Crystal; Symmetry; Case; Method; Remark; Result
tetragonal CuPd4; #139; substitutional silver impurity at the copper site, 1 in 5; HSE06; -; density of states within about 0.4 eV of the Fermi level 0.849 states/eV per atom
tetragonal CoRhY2C; #123; neutral cobalt monovacancy, 30-atom cell; r2SCAN; -; density of states within about 0.4 eV of the Fermi level 0.597 states/eV per atom
hexagonal Fe7B3; #186; -; LDA; -; "density of states within about 0.4 eV of the Fermi level 1.006 states/eV per atom; spin polarisation near the Fermi level -18.55 %; largest spin moment on one atom 1.848 μB"
tetragonal AlMg3Ba2Ge4; #115; substitutional arsenic impurity at the germanium site (site 1 of 3), 12.5% As; vdW-DF-C09; -; density of states within about 0.4 eV of the Fermi level 0.210 states/eV per atom
monoclinic AlGaIn4Sb6; #5; -; LDA; -; density of states within about 0.4 eV of the Fermi level 0.405 states/eV per atom
MgMnCu2S4; I-42m; In substituting for Cu, 1 in 8; PBEsol; -; "density of states within about 0.4 eV of the Fermi level 0.349 states/eV per atom; spin polarisation near the Fermi level 89.49 %; net spin moment of the cell 14 μB; largest spin moment on one atom 3.293 μB"
Ag9Al2Sn; P4/mmm; neutral Ag vacancy (site 3 of 4), 24-atom cell; WC; -; density of states within about 0.4 eV of the Fermi level 0.322 states/eV per atom
tetragonal ZnCa2NSb; #123; neutral zinc antisite on the calcium site, 30-atom cell; r2SCAN; -; density of states within about 0.4 eV of the Fermi level 0.111 states/eV per atom
tetragonal AlPt3; #127; substitutional gold impurity at the aluminum site, 1 in 8; r2SCAN; -; density of states within about 0.4 eV of the Fermi level 0.642 states/eV per atom
monoclinic ordered Ta0.75Nb0.25AsSe; #5; -; r2SCAN+SOC; -; density of states within about 0.4 eV of the Fermi level 0.486 states/eV per atom
Ba2MgAl3Ge4; C222; -; LDA; -; density of states within about 0.4 eV of the Fermi level 0.300 states/eV per atom
tetragonal CoIr2V; #123; neutral iridium monovacancy, 32-atom cell; PBEsol; -; density of states within about 0.4 eV of the Fermi level 0.816 states/eV per atom
monoclinic NbHf4C2N3; #8; -; r2SCAN; -; density of states within about 0.4 eV of the Fermi level 0.267 states/eV per atom
hexagonal NiTe; -; -; MVS; -; density of states within about 0.4 eV of the Fermi level 0.630 states/eV per atom
tetragonal NiPt5P; #123; -; HSE06; "not the ground state; doubtful"; density of states within about 0.4 eV of the Fermi level 0.578 states/eV per atom
tetragonal Ir5TiMg2B2; #127; substitutional tantalum impurity at the titanium site, 1 in 4; HSE06; -; density of states within about 0.4 eV of the Fermi level 0.145 states/eV per atom
cubic FeMoV6; #200; -; r2SCAN; -; density of states within about 0.4 eV of the Fermi level 1.033 states/eV per atom
Ba3Sc2BiO9; P-3m1; Ca substituting for Ba (site 2 of 2), 1 in 6; mBEEF; -; density of states within about 0.4 eV of the Fermi level 0.622 states/eV per atom
tetragonal Ni2CoMgN; #123; -; PBEsol; -; "density of states within about 0.4 eV of the Fermi level 0.679 states/eV per atom; spin polarisation near the Fermi level -16.78 %; shear modulus (Hill average) 88.14 GPa; Young's modulus (Hill average) 229.7 GPa; elastic constant C11 332.2 GPa; elastic constant C12 118.1 GPa"
triclinic TaNb4TiC6; #1; neutral carbon monovacancy (next to 4 Nb and 2 Ti), 36-atom cell; PBEsol; -; density of states within about 0.4 eV of the Fermi level 0.336 states/eV per atom
trigonal Co8WNb2Ta; #156; substitutional hafnium impurity at the niobium site (next to 12 Co, 1 Nb and 3 W), 1 in 6; r2SCAN; -; density of states within about 0.4 eV of the Fermi level 1.392 states/eV per atom
tetragonal VTi2HfN4; #99; substitutional oxygen impurity at the nitrogen site (next to 1 Hf and 5 Ti), 1 in 16; PBEsol; -; density of states within about 0.4 eV of the Fermi level 0.539 states/eV per atom
tetragonal InPd5Ge; #123; substitutional copper impurity at the palladium site (12-fold site), 1 in 20; PBEsol; -; density of states within about 0.4 eV of the Fermi level 0.312 states/eV per atom
cubic Ga4Al3MnCo8; #221; -; r2SCAN; -; "density of states within about 0.4 eV of the Fermi level 0.494 states/eV per atom; spin polarisation near the Fermi level 30.82 %; largest spin moment on one atom 3.386 μB; energy of mixing from Co2MnGa and Co2AlGa in the Fm-3m structure 4.484 meV/atom"